Computed values

Task: estimate the Boltzmann equation in PET-OMat, on a structure that the potential relaxed and DFT didn't, with Ga's mass set to 50.9 result for Ni₂Ga₂Ti₂O₉ (space group Cc, no. 9) (temperature: 300, mass of: Ga, mass: 50.9).
Answer: average lattice thermal conductivity at 300 K from the Boltzmann transport equation (machine-learned potential, mass of one element changed) 5.56 W/m·K, largest principal value of the MLIP-BTE lattice thermal conductivity tensor at 300 K after mass substitution on one element 5.91 W/m·K, Boltzmann-transport lattice thermal conductivity κl along the poorest-conducting direction at 300 K from a machine-learned force field after mass substitution on one element 5.27 W/m·K, lattice thermal conductivity anisotropy ratio κ_max/κ_min at 300 K (BTE, machine-learned potential, one element's mass changed) 1.12, average isotopically pure lattice thermal conductivity at 300 K (BTE, machine-learning potential, atomic mass of one element changed) 5.58 W/m·K and average fractional linewidth Γ/ω at T = 300 K from the ML-potential phonon BTE with a fictitious mass for one atomic species 2.35 %

Task: estimate the Boltzmann equation in PET-MAD, on a structure that the potential relaxed and DFT didn't, with Sn's mass set to 47.9 result for SnC₂O₆ (space group Pa3̄, no. 205) (temperature: 300, mass of: Sn, mass: 47.9).
Answer: average lattice thermal conductivity at 300 K from the Boltzmann transport equation (machine-learned potential, mass of one element changed) 2.12 W/m·K, largest principal value of the MLIP-BTE lattice thermal conductivity tensor at 300 K after mass substitution on one element 2.12 W/m·K, Boltzmann-transport lattice thermal conductivity κl along the poorest-conducting direction at 300 K from a machine-learned force field after mass substitution on one element 2.12 W/m·K, lattice thermal conductivity anisotropy ratio κ_max/κ_min at 300 K (BTE, machine-learned potential, one element's mass changed) 1.00, average isotopically pure lattice thermal conductivity at 300 K (BTE, machine-learning potential, atomic mass of one element changed) 2.13 W/m·K and average fractional linewidth Γ/ω at T = 300 K from the ML-potential phonon BTE with a fictitious mass for one atomic species 3.90 %

Task: estimate the Boltzmann equation in PET-MAD, on a structure that the potential relaxed and DFT didn't, with Ga's mass set to 26.2 result for MgGa₂SiN₄ (space group Pmn2₁, no. 31) (temperature: 300, mass of: Ga, mass: 26.2).
Answer: average lattice thermal conductivity at 300 K from the Boltzmann transport equation (machine-learned potential, mass of one element changed) 96.81 W/m·K, largest principal value of the MLIP-BTE lattice thermal conductivity tensor at 300 K after mass substitution on one element 97.25 W/m·K, Boltzmann-transport lattice thermal conductivity κl along the poorest-conducting direction at 300 K from a machine-learned force field after mass substitution on one element 96.53 W/m·K, lattice thermal conductivity anisotropy ratio κ_max/κ_min at 300 K (BTE, machine-learned potential, one element's mass changed) 1.01, average isotopically pure lattice thermal conductivity at 300 K (BTE, machine-learning potential, atomic mass of one element changed) 101.57 W/m·K and average fractional linewidth Γ/ω at T = 300 K from the ML-potential phonon BTE with a fictitious mass for one atomic species 0.33 %

Q: What does Boltzmann equation in PET-OMat, on a structure that the potential relaxed and DFT didn't, with Cr's mass set to 69.7 give for Sr3ScCrO6 (space group R-3c) (temperature: 300, mass of: Cr, mass: 69.7) (remark: without scattering by spins)?
A: The average lattice thermal conductivity at 300 K from the Boltzmann transport equation (machine-learned potential, mass of one element changed) is 5.97 W/m·K, the largest principal value of the MLIP-BTE lattice thermal conductivity tensor at 300 K after mass substitution on one element is 9.24 W/m·K, the Boltzmann-transport lattice thermal conductivity κl along the poorest-conducting direction at 300 K from a machine-learned force field after mass substitution on one element is 4.33 W/m·K, the lattice thermal conductivity anisotropy ratio κ_max/κ_min at 300 K (BTE, machine-learned potential, one element's mass changed) is 2.13, the average isotopically pure lattice thermal conductivity at 300 K (BTE, machine-learning potential, atomic mass of one element changed) is 6.00 W/m·K and the κ_lat(300 K) along the a axis from the BTE with MLIP force constants and mass substitution on one element is 4.33 W/m·K.

Q: What does Boltzmann equation in PET-OMat, on a structure that the potential relaxed and DFT didn't, with Ba's mass set to 85.5 give for BaErCuSe₃ (space group Cmcm, no. 63) (temperature: 300, mass of: Ba, mass: 85.5)?
A: The average lattice thermal conductivity at 300 K from the Boltzmann transport equation (machine-learned potential, mass of one element changed) is 1.74 W/m·K, the largest principal value of the MLIP-BTE lattice thermal conductivity tensor at 300 K after mass substitution on one element is 2.74 W/m·K, the Boltzmann-transport lattice thermal conductivity κl along the poorest-conducting direction at 300 K from a machine-learned force field after mass substitution on one element is 1.03 W/m·K, the lattice thermal conductivity anisotropy ratio κ_max/κ_min at 300 K (BTE, machine-learned potential, one element's mass changed) is 2.66, the average isotopically pure lattice thermal conductivity at 300 K (BTE, machine-learning potential, atomic mass of one element changed) is 1.76 W/m·K and the average fractional linewidth Γ/ω at T = 300 K from the ML-potential phonon BTE with a fictitious mass for one atomic species is 2.83 %.

Q: What does Boltzmann equation in PET-MAD, on a structure that the potential relaxed and DFT didn't, with Be's mass set to 65.4 give for ZnBeO2 (space group I-42d) (temperature: 300, mass of: Be, mass: 65.4)?
A: The average lattice thermal conductivity at 300 K from the Boltzmann transport equation (machine-learned potential, mass of one element changed) is 26.02 W/m·K, the largest principal value of the MLIP-BTE lattice thermal conductivity tensor at 300 K after mass substitution on one element is 27.83 W/m·K, the Boltzmann-transport lattice thermal conductivity κl along the poorest-conducting direction at 300 K from a machine-learned force field after mass substitution on one element is 22.40 W/m·K, the lattice thermal conductivity anisotropy ratio κ_max/κ_min at 300 K (BTE, machine-learned potential, one element's mass changed) is 1.24, the average isotopically pure lattice thermal conductivity at 300 K (BTE, machine-learning potential, atomic mass of one element changed) is 27.23 W/m·K and the average fractional linewidth Γ/ω at T = 300 K from the ML-potential phonon BTE with a fictitious mass for one atomic species is 1.23 %.

Q: What does Boltzmann equation in PET-MAD, on a structure that the potential relaxed and DFT didn't, with Hg's mass set to 112.4 give for HgCd4Te5 (space group I-4) (temperature: 300, mass of: Hg, mass: 112.4)?
A: The average lattice thermal conductivity at 300 K from the Boltzmann transport equation (machine-learned potential, mass of one element changed) is 2.82 W/m·K, the largest principal value of the MLIP-BTE lattice thermal conductivity tensor at 300 K after mass substitution on one element is 2.96 W/m·K, the Boltzmann-transport lattice thermal conductivity κl along the poorest-conducting direction at 300 K from a machine-learned force field after mass substitution on one element is 2.56 W/m·K, the lattice thermal conductivity anisotropy ratio κ_max/κ_min at 300 K (BTE, machine-learned potential, one element's mass changed) is 1.16, the average isotopically pure lattice thermal conductivity at 300 K (BTE, machine-learning potential, atomic mass of one element changed) is 2.84 W/m·K and the average fractional linewidth Γ/ω at T = 300 K from the ML-potential phonon BTE with a fictitious mass for one atomic species is 4.17 %.